DFT results

| crystal | space group | case | functional | remark | result |
|---|---|---|---|---|---|
| sinoite (Si₂N₂O) | - | Sn_Si, charge 0, atom: N with 2 Si at 1.70 Å and 1 Sn at 1.97 Å, 2.0 Å from the defect | r2SCAN meta-GGA | - | QTAIM atomic charge of N in the ground state -2.06 e; change in N Bader charge relative to the perfect crystal 0.25 e |
| amorphous InGaZnO4 | - | O atom (neighbours Ga at 1.83 Å (which has 4 O), Ga at 1.90 Å (3 O), Zn at 1.93 Å (4 O); 3.5 Å from the defect) at an O vacancy holding one H (charge -1; as H on metal; the missing O was bonded to 2 Ga and 1 Zn; nearest metals Zn at 1.6 Å, Ga at 1.8 Å, Ga at 1.9 Å, Zn at 3.2 Å and In at 3.3 Å) | LAK on r2SCAN geometries | such values missed their lab check; a learned potential made the glass; it may ionize in a larger cell; metals trap two of the electrons, and in HSE06 such forms are almost never as stable as charge +1 | ¹⁷O quadrupolar coupling constant C_Q 3.87 MHz; η_Q 0.25 |
| amorphous In-Ga-Zn oxide (In:Ga:Zn = 2:1:2) | - | O atom (bonded to 1 In, 1 Ga and 2 Zn; 3.55 Å from the defect) at interstitial H (charge -1; as a hydroxyl; nearest metals Ga at 2.5 Å, Ga at 2.6 Å, Zn at 2.7 Å, Zn at 2.7 Å and Zn at 3.0 Å) | r2SCAN meta-GGA | not checked against measurements; a learned potential made the glass; it may ionize in a larger cell; metals trap two of the electrons, and in HSE06 such forms are almost never as stable as charge +1; includes a lasting rearrangement of the glass; without the cell's charged background, about 0.2 eV higher per unit of positive charge; with the core hole its sign may differ | O 1s binding energy shift in the initial-state approximation, relative to the O mean in the pristine film 0.75 eV; initial-state ΔBE(O 1s) vs. the same atom without the defect -0.09 eV |
| the gas-phase dissociation ZnMeF⁺ → ZnF + CH3⁺ | - | - | ωB97M-V//ωB97X-D3(BJ) | not checked against measurements | ΔE of dissociation at 0 K 2.33 eV |
| amorphous Si3N4 with 4.3 NH2 and 4.3 NH per nm² | - | reaction C3H7Cl2Si* + H2O → C3H8Cl2OSi + H* at a full inhibitor layer of trichloro(propyl)silane (bound by Si(nPr)Cl3 + H* → SiC3H7Cl2* + HCl; 2.6 per nm²), 1.16 nm² cell, gas at 10 Pa | transition-state theory on r2SCAN+rVV10 | this method missed its lab check on layers' densities and losses; its edge-sharing tetrahedra may be unusually reactive; one patch of a glass that a learned potential made; the slab has a lower form | Arrhenius activation energy for product desorption into the gas phase at 250 °C 0.68 eV; log10 of the pre-exponential of the product desorption step in s⁻¹ at 250 °C 17.9; log10 of the desorption rate constant of the gaseous product in s⁻¹ at 250 °C 11.4 |
| F atom loss from gaseous GeF₃(NH₂) to form GeF₂(NH₂) | - | - | PBE0-D3(BJ)//ωB97X-D3(BJ) | not checked against measurements | energy required to break the bond at T = 0 K 5.16 eV |
| gas-phase ion-pair formation e⁻ + HfCp2H2 → HfCpH2⁺ + Cp⁻ + e⁻ | - | - | PBE0-D3(BJ)//ωB97X-D3(BJ) | not checked against measurements | 0 K thermochemical limit for the reaction 9.37 eV |
| bare α-Al₂O₃ (0001) substrate | - | C atom (in C2H5; bonded to 2 H and C, and to Al of the surface) of reacted GaEt3 (split into C4H10Ga (on Al and O) and C2H5 (on Al)), adsorption density 0.73 nm⁻² | HSE06 ΔSCF on r2SCAN+rVV10 geometries | its lab check passed, but had no case like this; other products may be lower | binding energy E_b of the carbon 1s level with respect to the vacuum level of the surface without adsorbates (calibrated to one measured line) 288.10 eV |
| SiO₂ (amorphous, 4.1 surface OH per nm²) | - | C atom (in a molecule with no bond to the surface; bonded to O and 2 C; one of 2 alike) of intact adsorbed hexafluoroacetylacetone (enol), adsorption density 0.69 nm⁻² | r2SCAN on r2SCAN+rVV10 geometries | one small patch, and a learned potential made the glass; the surface is metastable, as it has a lower form | Q_Bader of C (ground state) 0.68 e; Bader charge on C in the core-hole state, including the charge of the hole -0.40 e; Bader electrons gained by the adsorbate upon core-hole creation (overestimates the charge transfer) 0.05; highest minus lowest initial-state C 1s core-level shift (CLS) among like atoms 0.13 eV |
| pair of neutral Cu and Sb atoms in vacuum | - | state: lowest found, energy reference: free atoms | scalar-relativistic LDA | not checked against measurements | interaction energy at a separation of 2.2 Å -2.771 eV |
| dissociative electron capture by gaseous C₂F₅CN to form the CF₂CN⁻ anion and neutral CF₃ | - | parent molecule: pentafluoropropionitrile | CCSD(T)//ωB97X-D3(BJ) | not checked against measurements | 0 K thermochemical limit for the reaction 1.82 eV |
| bare (100) face of TiN | - | reaction RuCp2 → C10H9Ru* + H* (by C-H scission, with the H going to the surface's N; RuCp2 = bis(cyclopentadienyl)ruthenium) at a full inhibitor layer of acetic acid (bound by AcOH → C2H3O2* + ½ H2; 5.6 per nm²), less one molecule per cell,, lateral cell area 1.78 nm², under 10 Pa of gas | transition-state theory on r2SCAN+rVV10 | not checked against measurements; the product can fall back, so it assumes a further step that takes 1 s; with estimated vibrations | lg(r_net / s⁻¹) per site, competing pathways excluded, T = 150 °C -17.7; lg(r_net / s⁻¹) per site, competing pathways excluded, T = 250 °C -16.5; lg(r_net / s⁻¹) per site, competing pathways excluded, T = 350 °C -15.7 |
| wurtzite-structure GaN with 41.7% of its cation sites occupied by Sc | - | biaxially strained (-2%) (0001) film, single Ga₂₈Sc₂₀N₄₈ SQS, coherent polarization reversal through the layered hexagonal phase | DFT (PBEsol) | - | P_s along c (ΔP/2) 122.6 μC cm⁻² |
| (Ca, Zr)-codoped w-GaN with Ca on 25% and Zr on 25% of cation sites | - | zero stress, one Ga₂₄Ca₁₂Zr₁₂N₄₈ SQS supercell, coherent switching path through the planar layered-hexagonal structure | DFT-LDA | not checked against measurements | polarisation switching barrier 103.5 meV per formula unit; energy of the switched state relative to the initial state, with the dopant sites unchanged -7.0 meV per formula unit; P_s along c (ΔP/2) 95.3 μC cm⁻² |
| loss of one H atom from adsorbed CHCHC to the Rh(111) surface, leaving CCHC* and H*, at a carbon precoverage of 4.0 atoms per nm² | - | periodic surface cell of 1.01 square nanometres | RPBE//rev-vdW-DF2 | the layer rearranges into a higher form than its reference, and a lower one may exist | transition-state energy relative to the adsorbed reactant 0.80 eV; reverse barrier referenced to the products adsorbed separately 0.47 eV; E_TS(covered) − E_TS(clean), both relative to the gas phase 0.56 eV |
| Heusler YPd2Pb | Fm-3m | r2SCAN structure | PBEsol + Boltzmann transport with a constant relaxation time | the same calculation in r2SCAN missed its lab check on Hall coefficients for a constant mean free path; the lattice has imaginary phonons at 295 K in one or more functionals | initial slope dρ_H/dB of the ordinary Hall resistivity at 295 K (negative if electron-like) 3.11 ×10⁻¹⁰ m³/C |
| gaseous ScF3 | - | name: scandium trifluoride | ωB97X-D3(BJ) | - | stockholder (Hirshfeld) charge on Sc 0.99 e; net charge on each F atom from Hirshfeld population analysis -0.33 e |
| Ti atom dissolved interstitially in amorphous Ta₂N | - | relaxation started from the biggest holes in the network, averaged over sites | PBEsol on r2SCAN geometries | the same calculation in r2SCAN missed its lab check; a learned potential made the glass; the glass settled further at some sites; single hops understate the barrier to diffusion | migration barrier of the lowest-energy single hop, relative to its starting site 1.50 eV; solution energy at the saddle point of the lowest-barrier hop, relative to bulk Ti 0.47 eV |
| pair of neutral Mn and Rh atoms in vacuum | - | Mn → Rh (at rest), vs. E_lab, classical scattering on the repulsive part of V(r), lowest state found | scalar-relativistic r2SCAN | not checked against measurements | S_n(E = 153 eV) 256 eV Å²; S_n(E = 460 eV) 497 eV Å²; S_n(E = 1534 eV) 949 eV Å²; S_n(E = 4602 eV) 1520 eV Å² |
| Ni atom dissolved interstitially in amorphous Ni₆₀Nb₄₀ | - | relaxation started from the biggest holes in the network, averaged over sites | RPBE on r2SCAN geometries | not checked against measurements; a learned potential made the glass | formation energy in the Ni-rich limit (bulk Ni reference) 0.08 eV |
| gas-phase dissociative ionization e⁻ + AlCl2(OtBu) → AlCl2 + OtBu⁺ (rearranged) + 2 e⁻ | - | - | ωB97M-V//ωB97X-D3(BJ) | not checked against measurements | 0 K thermochemical limit for the reaction 10.82 eV |
| Cl substituting for Si at the coincidence interface of tetragonal MoSi2(110) with Ti(0001) | - | one impurity atom per 0.71 nm², near-coincidence match of 4:9 surface cells, in-plane rotation 0.1°, misfit accommodated by straining the titanium 2.8% and 2.5% | DFT (PBEsol) | not checked against measurements; an idealized interface, with no sites tried inside the Ti; a lower structure may exist; a lower, rearranged form isn't counted | E_seg,min (from a substitutional site in bulk MoSi₂, negative if bound) -1.76 eV |
| elementary step cyclo[CCH(O)CH₂CH₂CCHCH₂CH₂]* → cyclo[CCH(O)CH₂CH₂CCHCH₂CH]* + H* on the Ru(0001) surface | - | - | RPBE//rev-vdW-DF2 | not checked against measurements | energy of reaction with all species adsorbed separately -0.23 eV |
| aqueous oxidation of the Si-C bond of Si(OH)3-CH2SiH3 (a cluster model of SiC or SiCO) by HO2⁻ | - | 1 M etchant, +3 explicit H2O, multi-step oxidation | r2SCAN-D4/SMD//B3LYP-D4 | this method missed its lab check | G(reactant complex) − G(separated reactants) at 25 °C -16.8 kJ mol⁻¹; ΔG of TS1 for Si-O bond formation at 25 °C with respect to the separate reactants 26.6 kJ mol⁻¹; free energy of the adduct intermediate relative to the isolated reactants at 25 °C 17.6 kJ mol⁻¹; Gibbs energy of the second transition state relative to the separated reactants (C-O forms, Si-C breaks, O-O breaks and H transfer, 25 °C) 58.1 kJ/mol; free energy of the product complex with respect to the isolated reactants at 25 °C -313.3 kJ mol⁻¹ |
| gaseous Y(OMe)3 | - | name: trimethoxoyttrium | ωB97X-D3(BJ) | - | Y(center)–O(ligand) distance 2.036 Å; O–Y–O angle 120 ° |
| sixth transition state in the aqueous cleavage of the Si-O bond of Si(NH2)3-OSiH3 (a cluster model of silicon oxynitride) by HF with H3O⁺ | - | 3 further explicit waters, etchant at 1 mol/L, its parts already together, associative path; at this point: Si-O breaks | ωB97M-V/SMD//B3LYP-D4 | - | WBI(Si–O_leaving) 0.07; IAO net charge q(Si) of the central atom 1.85 e; IAO partial charge of the leaving oxygen atom -0.91 e |
| layered hexagonal AlN doped with 8.33 cat% Sc, held flat | - | fully relaxed Al₄₄Sc₄N₄₈ supercell, one special quasi-random structure | r2SCAN meta-GGA | - | lattice constant a 3.329 Å; c-axis lattice parameter 4.174 Å |
| solution-phase reaction HCl + SiF(OSiH₃)₃ → SiFCl(OSiH₃)₂ + SiH₃(OH) (solvent: water) | - | 1 molar in pure water, molecules treated as undissociated, explicit solvent omitted | ωB97M-V/SMD//B3LYP-D4 | checked against only a few measurements | free-energy change ΔG from reactants to products at 25 °C 21.9 kJ mol⁻¹; electronic reaction energy ΔE 23.7 kJ mol⁻¹ |
| loss of one H atom from adsorbed CHCCHCHCHO to the Mo(110) surface, leaving CHCCHCHCO* and H* | - | - | rev-vdW-DF2 | - | r(C···H) of the scissile bond in the transition structure 1.55 Å; magnitude of the TS imaginary frequency with the slab atoms held fixed 944 cm^-1; net Bader charge of the adsorbate at the transition state -2.29 e; zero-point energy correction to the forward activation energy -0.13 eV |
| indium arsenide InAs | - | Li_In, q = -2 | r2SCAN meta-GGA | the host's gap nearly or wholly closes in this functional | Li–As stretching force constant for the 4 nearest As neighbors 2.5 eV/Å² |
| clean (0001) surface of cobalt | - | reaction TiCl4 → TiCl3* + Cl*, lateral cell area 0.84 nm², under 10 Pa of gas | transition-state theory on r2SCAN+rVV10 | this method missed its lab check on sticking probabilities | Arrhenius activation energy of the surface reaction starting from the adsorbed state at 250 °C 0.19 eV; log10 A (s⁻¹), reaction from the adsorbed state, 250 °C 12.9; log10 of the first-order rate constant for reaction of the adsorbed species, in s⁻¹, at 250 °C 11.1; log10 of the reverse rate constant in s⁻¹ at 250 °C 10.3; log10 of the one-way (forward) rate per site in s⁻¹ at 250 °C, with no reverse reaction 4.2 |
| amorphous GaZnO_x (Ga/Zn = 5/1) | - | O atom (bonded to 2 Ga and 1 Zn; 2.78 Å from the defect) at interstitial H (charge -1; as H on metal; nearest metals Ga at 1.6 Å, Ga at 2.1 Å, Ga at 3.0 Å, Ga at 3.1 Å and Zn at 3.3 Å) | LAK on r2SCAN geometries | such values missed their lab check; a learned potential made the glass; usually not the lowest form at this charge; includes a lasting rearrangement of the glass | ¹⁷O quadrupolar coupling constant C_Q 4.80 MHz |